Compound & Symmetry & Method & Calculated G0W0+SOC direct band gap [eV] & Calculated energy of the minimum direct gap above Eg in G₀W₀ with SO coupling [eV] \\
\hline
Ga4SnSe7 & Pc & G₀W₀@r²SCAN (with r²SCAN's spin-orbit coupling added) & 2.99 & 0.02 \\
LuInO3 & P6_3cm & G₀W₀@r²SCAN (with r²SCAN's spin-orbit coupling added) & 3.86 & 0.18 \\
LuAlO3 & Pnma & G₀W₀@r²SCAN (with r²SCAN's spin-orbit coupling added) & 8.70 & 0.00 \\
BiGaTeO6 & P-31c & G₀W₀@r²SCAN (with r²SCAN's spin-orbit coupling added) & 4.05 & 0.34 \\
AgMgInTe3 & Cm & G₀W₀@r²SCAN (with r²SCAN's spin-orbit coupling added) & 1.35 & 0.00 \\
Ba3Ti3O6(BO3)2 & P31m & G₀W₀@r²SCAN (with r²SCAN's spin-orbit coupling added) & 5.18 & 0.52 \\
Lu2O3 & Ia-3 & G₀W₀@r²SCAN (with r²SCAN's spin-orbit coupling added) & 5.70 & 0.00 \\
AgAlTeS & Cc & G₀W₀@r²SCAN (with r²SCAN's spin-orbit coupling added) & 2.66 & 0.00 \\
α-GaGeTe & - & G₀W₀@r²SCAN (with r²SCAN's spin-orbit coupling added) & 1.04 & 0.00 \\
CdZnTeS & R3m & G₀W₀@r²SCAN (with r²SCAN's spin-orbit coupling added) & 1.57 & 0.00 \\
TiTaSbO6 & P-1 & G₀W₀@r²SCAN (with r²SCAN's spin-orbit coupling added) & 4.26 & 0.04 \\
LuTaO4 & P2/c & G₀W₀@r²SCAN (with r²SCAN's spin-orbit coupling added) & 6.67 & 0.14 \\
CaMgSn2As4 & I-4 & G₀W₀@r²SCAN (with r²SCAN's spin-orbit coupling added) & 1.38 & 0.00 \\
PbSn3O8 & P3_221 & G₀W₀@r²SCAN (with r²SCAN's spin-orbit coupling added) & 2.97 & 0.00 \\
MgZn2S3 & Imm2 & G₀W₀@r²SCAN (with r²SCAN's spin-orbit coupling added) & 4.25 & 0.00 \\
Ba3ZnO4 & Cmc2_1 & G₀W₀@r²SCAN (with r²SCAN's spin-orbit coupling added) & 4.56 & 0.00 \\
2H-MoSe2 & P6_3/mmc & G₀W₀@r²SCAN (with r²SCAN's spin-orbit coupling added) & 1.70 & 0.36 \\
LiScO2 & R-3m & G₀W₀@r²SCAN & 7.51 & 0.86 \\
Mg2ZnN2 & I4/mmm & G₀W₀@r²SCAN (with r²SCAN's spin-orbit coupling added) & 3.89 & 0.76 \\
KSH & P2_1/m & G₀W₀@r²SCAN & 5.95 & 0.00 \\
schiavinatoite (NbBO4) & - & G₀W₀@r²SCAN (with r²SCAN's spin-orbit coupling added) & 4.35 & 0.00 \\
ZnInAsTe & R3m & G₀W₀@r²SCAN (with r²SCAN's spin-orbit coupling added) & 0.94 & 0.00 \\
RbAlO2 & Fd-3m & G₀W₀@r²SCAN (with r²SCAN's spin-orbit coupling added) & 6.57 & 0.00 \\
AgAl3P2Te2 & P-4m2 & G₀W₀@r²SCAN (with r²SCAN's spin-orbit coupling added) & 1.72 & 0.12 \\
MgCdSeS & P3m1 & G₀W₀@r²SCAN (with r²SCAN's spin-orbit coupling added) & 2.83 & 0.00 \\
Ba4Ti3O10 & Fmm2 & G₀W₀@r²SCAN (with r²SCAN's spin-orbit coupling added) & 4.44 & 0.28 \\
Ti3SnO8 & P2/m & G₀W₀@r²SCAN (with r²SCAN's spin-orbit coupling added) & 3.56 & 0.00 \\
Bi2TiO5 & Cmc21 & G₀W₀@r²SCAN (with r²SCAN's spin-orbit coupling added) & 4.09 & 0.21 \\
MgBeSn2Sb4 & I-4 & G₀W₀@r²SCAN (with r²SCAN's spin-orbit coupling added) & 0.74 & 0.12 \\
Mg(ClO4)2 & P2_1/c & G₀W₀@r²SCAN & 10.18 & 0.04 \\
Sr3SbBO3 & P6_3/mmc & G₀W₀@r²SCAN (with r²SCAN's spin-orbit coupling added) & 3.63 & 0.05 \\
3C-SiC & - & G₀W₀@r²SCAN & 6.02 & 3.46 \\